DFT results

crystal  symmetry  expt.  functional  E_form [eV/atom]
Na2MnCl4  P42/mmc  -  r²SCAN+U  -1.88
CoIr3  Pm-3m  -  r2SCAN meta-GGA  0.04
U2CrMn3  Ama2  -  DFT (PBE)  0.01
hexagonal La2O3  P-3m1  formation enthalpy -1790 kJ/mol (298 K)  r²SCAN+rVV10  -3.75
Cs2CdTe4  I-42d  -  r²SCAN+rVV10  -0.76
Ba2YUO6  Fm-3m  -  r2SCAN meta-GGA  -3.55
LiOsRh2  Imm2  -  DFT (PBE)  0.03
KO3  Imm2  KO3 (I4/mcm): formation enthalpy -259.4 kJ/mol, or -0.67215 eV/atom (298 K)  r2SCAN meta-GGA  -0.65
SrLa2Se4  I-42d  -  r²SCAN+rVV10  -2.38
U2B2C  R-3m  -  r2SCAN meta-GGA  -0.40
BaMn(BO3)2  R-3  -  r2SCAN meta-GGA  -2.62
CaPb4Te5  I4/mmm  -  r²SCAN+rVV10  -0.77
Zn2ThSe4  Cccm  -  r2SCAN meta-GGA  -1.26
CaEu2F6  P-62m  -  r2SCAN meta-GGA  -4.12
TlAlF6  P4122  -  PBE0  -2.77
InSeI  R3m  -  r²SCAN+rVV10  -0.63
LuBi2O4F  I-4m2  -  HSE06 hybrid DFT  -2.16
B2 NdHg  -  -  r2SCAN meta-GGA  -0.57
NaAsTeO6  P312  -  r²SCAN+rVV10  -1.44
Y2MgSn2  P4/mbm  -  r2SCAN meta-GGA  -0.73
CsLa2I4Br  I4/mcm  -  HSE06+D3  -1.74
KNiInF6  Pna21  -  r²SCAN+U  -2.73
NaLu2AuO4  P-3m1  -  r²SCAN+rVV10  -2.77
Ag2TeSe  P212121  -  DFT (PBE)  -0.04